When a 2D slab of Sn₂ZrS₆ is calculated with MACE-MPA-0 (machine-learned potential) (remark: without LO-TO splitting), the highest Γ-point phonon frequency is 299 cm^-1.
We ran PET-OMat-S (machine-learned potential) on AgRhSi₂ [P2₁/m] (remark: without LO-TO splitting) and found that its highest Γ-point phonon frequency is 420 cm^-1.
When Ni₂Pd₄Cu₃Sn₃ [P3m1] is calculated with PET-OMat-S (machine-learned potential) (remark: without LO-TO splitting), the highest Γ-point phonon frequency is 208 cm^-1.
When NbRh₂Co [Ama2] is calculated with r2SCAN (remark: without LO-TO splitting), the highest Γ-point phonon frequency is 263 cm^-1.
When PdAu₂Sn₄ [R-3m] is calculated with SevenNet-l3i5 (machine-learned potential) (remark: without LO-TO splitting), the highest Γ-point phonon frequency is 134 cm^-1.
We ran SevenNet-0 (machine-learned potential) on MgTiSi₂O₇ [C2] (remark: without LO-TO splitting) and found that its highest Γ-point phonon frequency is 1061 cm^-1.
We ran MACE-MPA-0 (machine-learned potential) on HfCrPd₆ [P4/mmm] (remark: without LO-TO splitting) and found that its highest Γ-point phonon frequency is 199 cm^-1.
When RbAuTeSe₂ [C2/c] is calculated with PBEsol (remark: without LO-TO splitting), the highest Γ-point phonon frequency is 229 cm^-1.